DFT results

Q: What does hybrid DFT (HSE06) give for LiAlSnSe4 [I-4]?
A: The calculated density is 4.138 g cm⁻³, the mean nearest-neighbor separation is 2.443 angstrom, the unit cell dimension a is 5.926 angstrom, the lattice parameter c is 10.71 angstrom and the average distance from the Li site to its 4 nearest neighbors is 2.582 angstrom.

Task: estimate the DFT (PBEsol) result for KLiTlP [R3m, #160].
Answer: compression modulus 23 GPa